## gas-phase DEA reaction Si(CF3)F2 + e⁻ → Si(CF3)F⁻ + F
r²SCAN-D4//ωB97X-D3(BJ) results
remark: not checked against measurements
thermochemical onset at 0 K: 3.71 eV

## gas-phase dissociative electron attachment e⁻ + MoCl(NMe2) → Mo(NMe2) + Cl⁻
CCSD(T)//ωB97X-D3(BJ) results
remark: not checked against measurements
thermochemical onset at 0 K: 1.12 eV

## the gas-phase dissociative electron attachment e⁻ + RuCl → Ru⁻ + Cl
B2GP-PLYP-D3(BJ)//ωB97X-D3(BJ) results
remark: not checked against measurements; includes a large, rough spin-orbit shift; an atom's spin-orbit lowering may be too small
thermochemical onset at 0 K: 2.81 eV

## the gas-phase ion-pair formation e⁻ + Mg(NH2)(NEtMe) → Mg(NEtMe)⁺ (rearranged) + NH2⁻ + e⁻
ωB97M-V//ωB97X-D3(BJ) results
remark: not checked against measurements
thermochemical onset at 0 K: 9.55 eV

## the gas-phase dissociative ionization e⁻ + PF2 → PF + F⁺ + 2 e⁻
r²SCAN-D4//ωB97X-D3(BJ) results
remark: not checked against measurements
thermochemical onset at 0 K: 22.63 eV

## electron-induced breakup of a free SO2Br2 molecule into structurally rearranged SO2Br⁺, a neutral bromine atom and 2 outgoing electrons
r²SCAN-D4//ωB97X-D3(BJ) results
remark: not checked against measurements
thermochemical onset at 0 K: 11.91 eV

## gas-phase dissociative ionization e⁻ + ZnMe(SMe) → ZnMe + SMe⁺ + 2 e⁻
ωB97M-V//ωB97X-D3(BJ) results
remark: not checked against measurements
thermochemical onset at 0 K: 12.59 eV

## the gas-phase dissociative electron attachment e⁻ + SF2Cl → SFCl + F⁻
r²SCAN-D4//ωB97X-D3(BJ) results
remark: not checked against measurements
thermochemical onset at 0 K: -0.75 eV

## gas-phase ion-pair formation e⁻ + SnCl2(OMe2) → SnCl2⁻ + Me2O⁺ + e⁻
r²SCAN-D4//ωB97X-D3(BJ) results
remark: not checked against measurements
thermochemical onset at 0 K: 8.55 eV

## gas-phase dissociative ionization e⁻ + nBu → 1-C4H8⁺ + H + 2 e⁻, parent molecule: butyl radical
CCSD(T)//ωB97X-D3(BJ) results
remark: not checked against measurements
thermochemical onset at 0 K: 10.94 eV

## gas-phase dissociative ionization e⁻ + Cu(nacnac)(NH3) → Cu(NH3)⁺ + nacnac + 2 e⁻, nacnac: N,N'-dimethyl-2,4-pentanediiminato
ωB97M-V//ωB97X-D3(BJ) results
remark: not checked against measurements
thermochemical onset at 0 K: 9.41 eV

## gas-phase DEA reaction NbF2Cl3 + e⁻ → NbF2Cl2⁻ + Cl
B2GP-PLYP-D3(BJ)//ωB97X-D3(BJ) results
remark: not checked against measurements; a ground state's spin is unsure
thermochemical onset at 0 K: 1.42 eV

## dissociative ionization of gaseous IrCl(OH) to IrCl⁺ + OH + 2e⁻ by electron impact
r²SCAN-D4//ωB97X-D3(BJ) results
remark: not checked against measurements
thermochemical onset at 0 K: 13.03 eV

## dissociative electron ionisation of an isolated CrBr molecule (products: Cr, Br⁺, 2 e⁻)
ωB97M-V//ωB97X-D3(BJ) results
remark: not checked against measurements; includes a large, rough spin-orbit shift
thermochemical onset at 0 K: 14.98 eV

## gas-phase dissociative ionization e⁻ + SnCl3(NHMe) → SnCl3⁺ + NHMe + 2 e⁻
ωB97M-V//ωB97X-D3(BJ) results
remark: not checked against measurements
thermochemical onset at 0 K: 11.40 eV

## reaction Rh(SiH3)(CO)3(g) + e⁻ → Rh(CO)3⁻(g) + SiH3(g)
PBE0-D3(BJ)//ωB97X-D3(BJ) results
remark: not checked against measurements
thermochemical onset at 0 K: 0.47 eV

## ionizing electron–Se(CF3)Cl collision producing SeCl + CF3⁺ + 2e in the gas phase
PBE0-D3(BJ)//ωB97X-D3(BJ) results
remark: not checked against measurements
thermochemical onset at 0 K: 11.49 eV

## gas-phase DEA reaction BCl(OH)2 + e⁻ → B(OH)2⁻ + Cl
CCSD(T)//ωB97X-D3(BJ) results
remark: not checked against measurements
thermochemical onset at 0 K: 4.63 eV

## gas-phase dissociative ionization e⁻ + Se(SiMe3)2 → Se(SiMe3)⁺ + SiMe3 + 2 e⁻
B2GP-PLYP-D3(BJ)//ωB97X-D3(BJ) results
remark: not checked against measurements
thermochemical onset at 0 K: 11.97 eV

## gas-phase dissociative ionization e⁻ + SbEt → Sb⁺ + C2H5 + 2 e⁻
r²SCAN-D4//ωB97X-D3(BJ) results
remark: not checked against measurements; an atom's spin-orbit lowering may be too small
thermochemical onset at 0 K: 10.67 eV

## ionizing collision of an electron with a free Se(SiH3)Cl molecule producing Se(SiH3) + Cl⁺ + 2e
r²SCAN-D4//ωB97X-D3(BJ) results
remark: not checked against measurements
thermochemical onset at 0 K: 15.57 eV

## the gas-phase ion-pair formation e⁻ + AlF2I → AlF2⁺ + I⁻ + e⁻
B2GP-PLYP-D3(BJ)//ωB97X-D3(BJ) results
remark: not checked against measurements
thermochemical onset at 0 K: 9.20 eV

## the gas-phase ion-pair formation e⁻ + GaEtCl2 → GaCl2⁻ + C2H5⁺ + e⁻
B2GP-PLYP-D3(BJ)//ωB97X-D3(BJ) results
remark: not checked against measurements
thermochemical onset at 0 K: 8.07 eV

## gas-phase dissociative ionization e⁻ + HfCp(OH)3 → Hf(OH)3 + Cp⁺ + 2 e⁻
B2GP-PLYP-D3(BJ)//ωB97X-D3(BJ) results
remark: not checked against measurements
thermochemical onset at 0 K: 12.43 eV

## gas-phase dissociative electron attachment e⁻ + IrCp(CO)2 → Ir(CO)2 + Cp⁻
B2GP-PLYP-D3(BJ)//ωB97X-D3(BJ) results
remark: not checked against measurements
thermochemical onset at 0 K: 2.55 eV

## reaction NiCl(NH2)(g) + e⁻ → NiCl⁻(g) + NH2(g)
B2GP-PLYP-D3(BJ)//ωB97X-D3(BJ) results
remark: not checked against measurements; a ground state's spin is unsure
thermochemical onset at 0 K: 1.93 eV

## gas-phase dissociative electron attachment e⁻ + CF3C≡CF → CF3CC + F⁻, parent molecule: tetrafluoropropyne
CCSD(T)//ωB97X-D3(BJ) results
remark: not checked against measurements
thermochemical onset at 0 K: 2.25 eV

## gas-phase dissociative electron attachment e⁻ + Hf(NMe2)3(OEt) → Hf(NMe2)2(OEt)⁻ + NMe2
PBE0-D3(BJ)//ωB97X-D3(BJ) results
remark: not checked against measurements
thermochemical onset at 0 K: 3.78 eV

## gas-phase DEA reaction SbFBr + e⁻ → SbF⁻ + Br
B2GP-PLYP-D3(BJ)//ωB97X-D3(BJ) results
remark: not checked against measurements
thermochemical onset at 0 K: 1.55 eV

## gas-phase dissociative ionization e⁻ + CuCp(OH2) → CuCp + H2O⁺ + 2 e⁻
r²SCAN-D4//ωB97X-D3(BJ) results
remark: not checked against measurements
thermochemical onset at 0 K: 13.39 eV

## gas-phase ion-pair formation e⁻ + TeMe(NHMe) → Te(NHMe)⁺ + CH3⁻ + e⁻
CCSD(T)//ωB97X-D3(BJ) results
remark: not checked against measurements; a ground state's spin is unsure
thermochemical onset at 0 K: 9.75 eV

## gas-phase dissociative electron attachment e⁻ + BH2(NHMe) → BH2 + NHMe⁻
PBE0-D3(BJ)//ωB97X-D3(BJ) results
remark: not checked against measurements
thermochemical onset at 0 K: 5.47 eV